Calculated properties

Hf2Ti3NbN6 [P-3m1] by BEEF-vdW → formation energy per atom -1.53 eV per atom
TaMoN2 [No. 36] by LDA → formation energy per atom -1.17 eV per atom
BeCd2Hg2Se5 [No. 119] by PBEsol → formation energy per atom -0.42 eV per atom
RbPbIrH6 [No. 156] by rSCAN (remark: doubtful: it includes the strain energy of another functional's geometry) → formation energy per atom -0.21 eV per atom
TiCoIrSn [No. 119] by HSE06 → formation energy per atom -0.49 eV per atom
ZrSe2I2 [No. 12] by PET-OMat-S+D3(BJ) (machine-learned potential) → formation energy per atom -1.08 eV per atom
BaScZn2Ge2 [No. 164] by HSE06 (remark: doubtful: it includes the strain energy of another functional's geometry) → formation energy per atom -0.53 eV per atom
PdCu4Sn [F-43m] by PET-OMAD-S (machine-learned potential) → formation energy per atom -0.08 eV per atom
ScTaP2 [No. 166] by r2SCAN+SOC → formation energy per atom -1.17 eV per atom
Ti5Ag3 [No. 115] by WC (remark: doubtful: it includes the strain energy of another functional's geometry) → formation energy per atom 0.03 eV per atom
ordered Zr0.25Ti0.75 [No. 63] by mBEEF (remark: doubtful: it includes the strain energy of another functional's geometry) → formation energy per atom 0.05 eV per atom
ZnAlPO [No. 29] by MACE-MPA-0 (machine-learned potential) → formation energy per atom -1.16 eV per atom